DFT results

[rev-vdW-DF2] the reaction 10 TiF4(g) + 12 SiHCl3(g) → TiSi2(s) + 9 TiCl4(g) + 10 SiF4(g) + 6 H2(g) (remark: this method missed its lab check, putting depositions too far uphill): ΔE_elec of reaction = -10.74 eV, reaction free energy at 200 °C with each gas at 1 bar = -11.00 eV, reaction free energy at 300 °C with each gas at 1 bar = -11.04 eV, reaction free energy at 400 °C with each gas at 1 bar = -11.11 eV
[HSE06-D3(BJ)//r2SCAN+rVV10] (2×1) Si(100) with I on every dimer atom, one each, etch step (*Si)2(*SiI)SiI + I(g) → Si-I-Si, with the radical bridging the two atoms whose bond has parted (I• breaking the Si-Si back bond), 1.18 nm² cell (remark: not checked against measurements; includes the strain of a crowded layer; without the halogen atom's spin-orbit coupling): initial-state adsorption energy E_ads (negative values indicate binding) = -0.55 eV
[HSE06 on r2SCAN geometries] non-crystalline In–Ga–Zn oxide with [In]:[Ga]:[Zn] = 10:1:1, H on metal at interstitial H (charge -1) (remark: such values missed their lab check, which had only other elements; a learned potential made the glass; some sites aren't minima in HSE06; some sites include a lasting rearrangement of the glass; most sites probably have a lower form): average of abs(C_Q) for hydrogen-2 over the 3 sites where it is bound to 1 In and 1 Zn = 0.051 MHz
[RPBE on rescaled r2SCAN geometries] WSi2 (No. 139), free-standing (110) slab, 1.14 nm thick,, 5 atomic layers, with 5.6 O atoms/nm² adsorbed in an ordered layer on the top face, 300 K, current along [1-10] (remark: not checked against measurements): ballistic conductance per unit width for a Fermi level shift of -0.2 eV = 5.81 G₀/nm, ballistic conductance per unit width for a Fermi level shift of -0.1 eV = 5.89 G₀/nm, ballistic conductance per unit width for a Fermi level shift of +0.1 eV = 5.15 G₀/nm, ballistic conductance per unit width for a Fermi level shift of +0.2 eV = 4.96 G₀/nm
[B3LYP-D4/C-PCM] Si–Sn bond oxidation in SiH2(OH)-SnH3 (SiGeSn cluster model) by aqueous H2O2, 3 further explicit waters, etchant at 1 mol/L, multistep oxidation (remark: this method missed its lab check): Gibbs free energy rise ΔG (25 °C, between the two barrier-defining points of ωB97M-V) = 79.1 kJ mol⁻¹
[r²SCAN] amorphous In-Ga oxide (In:Ga = 2:1), O atom (bonded to 2 In and 1 Ga; 3.47 Å from the defect) at interstitial H (charge -1; as a hydroxyl; nearest metals In at 2.8 Å, In at 2.9 Å, Ga at 2.9 Å, In at 3.0 Å and In at 3.1 Å) (remark: such values missed their lab check; a learned potential made the glass; metals trap two of the electrons, and in HSE06 such forms are almost never as stable as charge +1; includes a lasting rearrangement of the glass): ¹⁷O C_Q = 2.93 MHz, EFG tensor asymmetry = 0.53
[harmonic transition-state theory on optB88-vdW//rev-vdW-DF2] reaction Rh(acac)(cod)* → Rh(cyclo[CCH2CH2CHCHCH2CH2CH])(acac)* + H* on Rh(211) precovered with 7.9 O per nm², 1.78 nm² cell, acac: acetylacetonate, cod: 1,5-cyclooctadiene (remark: the same calculation in rev-vdW-DF2 missed its lab check on clean surfaces' barriers; the surface itself rearranges; may be too fast, as any rise to the separated fragments isn't counted): log₁₀ of the forward rate constant kf (s⁻¹) at 200 °C = 2.5, log₁₀ of the forward rate constant kf (s⁻¹) at 300 °C = 4.3, log₁₀ of the forward rate constant kf (s⁻¹) at 400 °C = 5.5
[DD-r2SCAN] zinc-blende GaAs (F-43m), Pd on Ga's site, net spin 2 μB at charge -1 and 1 μB at charge -2 (remark: the spin is unsure; from an extrapolated curve; such barriers missed their lab check, and real ones can be far lower): classical barrier for electron capture at charge state -1 (configuration-coordinate diagram) = 0.01 eV, classical activation energy for hole capture at charge -2, from the CC diagram = 1.54 eV
[PBE0-D3(BJ)/SMD//B3LYP-D4 with no outer waters] equilibrium [Al(C3H2O4)2(H2O)2]⁻ + C3H2O4²⁻ ⇌ [Al(C3H2O4)3]³⁻ + 2 H2O in aqueous solution, ligand, in any protonation state: malonate (remark: the same calculation in ωB97M-V/SMD missed its lab check; the method's mean absolute error on like measurements is 10.0 log units): log stability constant (log₁₀ K) at 25 °C = 12.4
[r2SCAN+rVV10] dimerized Si0.5Ge0.5(100)-(2×1) with all dimer atoms singly capped by chlorine, etch step (*Si)GeCl3 → *SiCl + GeCl2(g) (GeCl2 leaving; once the site has reacted with 2 HCl), at the Ge that starts bonded to Cl at 2.15, Cl at 2.15, Cl at 2.15 and Si at 2.43 Å, whose 2.15 Å bond breaks, whose 2.43 Å bond breaks, 1.22 nm² cell (remark: this method missed its lab check on barriers; includes the strain of a crowded layer; one random arrangement of the alloy): activation energy Ea = 0.87 eV
[GGA-PBEsol] α-cristobalite SiO2(101) with 4.9 single silanols per nm², band of the Si-O stretch of OH bonded to Si (mixed with the bend of OH bonded to Si; motion of the slab's own bonds; the higher in wavenumber of 2 such; 2 modes per cell) at the reacting site after the step O-SiMe3* + AlMe2(OiPr) → O-AlMe(OiPr)* + SiMe4 (earlier: SiMe3(NMe2) binds at O-H and loses NMe2 as HNMe2), 1.6 nm² cell (remark: not checked against measurements; the product may have lower forms): integrated IR absorption intensity per cell, polarised along the surface normal = 91 km/mol
[PBE0-D3(BJ)/SMD//B3LYP-D4 with 12 explicit outer waters] the aqueous equilibrium [Pt(C3H2O4)(H2O)2] + C3H2O4²⁻ ⇌ [Pt(C3H2O4)2]²⁻ + 2 H2O, ligand, in any protonation state: malonate (remark: the same calculation in ωB97M-V/SMD missed its lab check; the method's mean absolute error on like measurements is 3.3 log units): log stability constant (log₁₀ K) at 25 °C = 6.7